First-principles data

With TASK on r2SCAN geometries, we obtain for InN (space group P6_3mc) doped with 4.5×10²⁰ cm⁻³ of Se replacing 1.39% of the N atoms (neutral dopants in a periodic supercell, undoped r2SCAN lattice parameters, without SOC) (remark: the same calculation in HSE06 missed its lab check) an optical effective mass along the c axis (undoped host, rigid bands, same electron concentration) of 0.288 m₀ and a conductivity effective mass perpendicular to c (pristine host, rigid-band model, same electron density) of 0.318 m₀.
With LAK on r2SCAN+rVV10 geometries, we obtain for HfS2 (P-3m1) with Cl on 2.08% of the S sites (6.2×10²⁰ cm⁻³) (bulk layered crystal, periodic array of neutral dopants, at the undoped r2SCAN+rVV10 lattice, no spin-orbit coupling) (remark: the same calculation in HSE06 missed its lab check) an optical effective mass along the c axis (undoped host, rigid bands, same electron concentration) of 3.81 m₀ and a conductivity effective mass perpendicular to c (pristine host, rigid-band model, same electron density) of 0.520 m₀.
Calculations on 2H-MoTe2 (P63/mmc) with Nb on 2% of the Mo sites (2.6×10²⁰ cm⁻³) (bulk layered crystal, periodic array of neutral dopants, at the undoped r2SCAN+rVV10 lattice, no spin-orbit coupling) with r2SCAN on r2SCAN+rVV10 geometries (remark: the same calculation in HSE06 missed its lab check) yield an optical effective mass along c of the undoped host in the rigid-band approximation at the same hole concentration of 1.85 m₀ and an optical effective mass perpendicular to the c axis of the undoped host in the rigid-band approximation at the same hole concentration of 1.14 m₀.
With HSE06 on r2SCAN geometries, we obtain for hexagonal wurtzite CdSe (P6₃mc) containing 4.9×10²⁰ Br per cm³ on Se sites, 2.78% of them (periodically arranged neutral impurities, cell dimensions from r2SCAN+rVV10 for the undoped crystal, no spin-orbit interaction) (remark: this method missed its lab check) an optical effective mass along the c axis (undoped host, rigid bands, same electron concentration) of 0.294 m₀ and a conductivity effective mass perpendicular to c (pristine host, rigid-band model, same electron density) of 0.326 m₀.
Calculations on GaAlAs2 in the P-4m2 structure with 6.25% substitution of Al by Zn (6.8×10²⁰ cm⁻³) (ordered alloy, neutral dopants in a periodic supercell, undoped r2SCAN lattice parameters, without SOC) with HSE06 on r2SCAN geometries (remark: this method missed its lab check) yield an optical effective mass along c of the undoped host in the rigid-band approximation at the same hole concentration of 0.467 m₀ and an optical effective mass perpendicular to the c axis of the undoped host in the rigid-band approximation at the same hole concentration of 0.471 m₀.
Calculations on GaAlAs2 (P-4m2) with Si on 6.25% of the Ga sites (6.8×10²⁰ cm⁻³) (ordered alloy, periodic array of neutral dopants, at the undoped r2SCAN lattice, no spin-orbit coupling) with DFT (r2SCAN) (remark: the same calculation in HSE06 missed its lab check) yield an optical effective mass along the c axis (undoped host, rigid bands, same electron concentration) of 0.387 m₀ and a conductivity effective mass perpendicular to c (pristine host, rigid-band model, same electron density) of 0.306 m₀.
With LAK on r2SCAN geometries, we obtain for germanium-doped Ga2O3 in the α (R-3c) phase (Ge on 3.12% of Ga sites, 1.3×10²¹ Ge atoms per cm³) (neutral dopants in a periodic supercell, undoped r2SCAN lattice parameters, without SOC) (remark: the same calculation in HSE06 missed its lab check) an optical effective mass along the c axis (undoped host, rigid bands, same electron concentration) of 0.455 m₀ and a conductivity effective mass perpendicular to c (pristine host, rigid-band model, same electron density) of 0.430 m₀.
Calculations on heavily bismuth-doped ZnO (P63mc, 2.78% of the zinc replaced, 1.2×10²¹ dopant atoms/cm³) (neutral dopants in a periodic supercell, undoped r2SCAN lattice parameters, without SOC) with TASK on r2SCAN geometries (remark: the same calculation in HSE06 missed its lab check) yield an optical effective mass along the c axis (undoped host, rigid bands, same electron concentration) of 0.447 m₀ and a conductivity effective mass perpendicular to c (pristine host, rigid-band model, same electron density) of 0.467 m₀.